Simulation summary

Ru2Si (Pnma), ruthenium-on-silicon antisite defect (RuSi); r²SCAN + dilute-defect thermodynamics (remark: not checked against measurements); low-temperature effective formation energy at exact stoichiometry 1.04 eV
Ta2Si (I4/mcm), interstitial Si; PBEsol + dilute-defect thermodynamics (remark: not checked against measurements; a host atom left its site as it relaxed); low-temperature effective formation energy at exact stoichiometry 5.22 eV